First-principles data

| Compound | Case | Theory | Remark | Energy per atom relative to the bulk metal [eV] |
|---|---|---|---|---|
| Pt_5 on Si(111):CH3, one CH3 per outermost Si atom | lowest-energy structure found, unreacted with the surface | DFT (PBEsol) | the same calculation in r2SCAN+rVV10 missed its lab check; a larger cell may hold a lower, longer shape; rests on an intact structure that is metastable against reacting with the surface; a cluster changed between flat and heaped in this method; the flat form may be barely stable, or a saddle | 2.62 |